According to PET-OMat-S (machine-learned potential), the La-Ni-Pd-In compound LaNiPd3In in No. 160 has a bulk modulus of 110 GPa.
At the MACE-MPA-0 (machine-learned potential) level, Ca2BiSbO6 in No. 148 shows a bulk modulus of 120 GPa.